Q: What does SevenNet-0 (machine-learned potential) give for In3GaAlP5(010) surface in Imm2, No. 44 (6.0-Å-thick slab)?
A: The surface energy is 0.61 J/m2.

Task: estimate the PET-MAD-S 1.6 (machine-learned potential) result for Na3ClI2(11-20) surface in P-3m1, No. 164 (8.8-Å-thick slab).
Answer: surface energy 0.24 J/m2

Q: What does GGA-PBEsol give for β-ThNi2P2(100) surface (10.2-Å-thick slab)?
A: The surface energy is 1.44 J/m2.

Task: estimate the PET-OMat-S (machine-learned potential) result for NbCo6Ge6(10-11) surface in P6/mmm, No. 191 (7.5-Å-thick slab).
Answer: surface energy 1.41 J/m2

Q: What does PBE+U give for ZnSiO3(100) surface in C2/m, No. 12 (5.9-Å-thick slab) (remark: doubtful: it includes the strain energy of another functional's geometry)?
A: The surface energy is -0.37 J/m2.

Task: estimate the MACE-MPA-0 (machine-learned potential) result for CrMnB8(100) surface in C2/m, No. 12 (5.4-Å-thick slab).
Answer: surface energy 3.47 J/m2

Q: What does GGA-PBE give for MgZn2O3(100) surface in C2, No. 5 (9.7-Å-thick slab)?
A: The surface energy is 1.24 J/m2.

Q: What does r²SCAN give for orthorhombic perovskite BaCeO3(001) surface in Pnma, No. 62 (6.2-Å-thick slab)?
A: The surface energy is 0.92 J/m2.

Q: What does GGA-PBE give for MoGeSi(110) surface in I4mm, No. 107 (9.2-Å-thick slab) (remark: doubtful: it includes the strain energy of another functional's geometry)?
A: The surface energy is 1.88 J/m2.

Task: estimate the r²SCAN result for the (10-10) surface of HfN in P63/mmc (10.8 Å film) (remark: doubtful: it includes the strain energy of another functional's geometry).
Answer: surface energy 2.29 J/m2

Q: What does GGA-PBEsol give for the (001) surface of Ni in Fm-3m (8.8 Å film) (remark: doubtful: it includes the strain energy of another functional's geometry)?
A: The surface energy is 2.64 J/m2.
Measurements on Ni (Fm-3m) find a mean surface energy of 1.82 J/m².

Task: estimate the GGA-PBEsol result for ZrTiO4(100) surface in I-4m2, No. 119 (7.8-Å-thick slab) (remark: doubtful: it includes the strain energy of another functional's geometry).
Answer: surface energy 0.69 J/m2

Task: estimate the WC result for Ni2GaAl(110) surface in Fm-3m, No. 225 (8.1-Å-thick slab) (remark: doubtful: it includes the strain energy of another functional's geometry).
Answer: surface energy 1.65 J/m2

Task: estimate the GGA-PBE result for GaAlP2(11-20) surface in R3m, No. 160 (7.8-Å-thick slab).
Answer: surface energy 0.81 J/m2

Q: What does DFT-LDA give for PtSTe(11-20) surface in P3m1, No. 156 (9.6-Å-thick slab) (remark: doubtful: it includes the strain energy of another functional's geometry)?
A: The surface energy is 1.20 J/m2.

Q: What does r2SCAN+D3(BJ) give for SrAuSi3(100) surface in I4mm, No. 107 (6.6-Å-thick slab) (remark: doubtful: it includes the strain energy of another functional's geometry)?
A: The surface energy is 1.01 J/m2.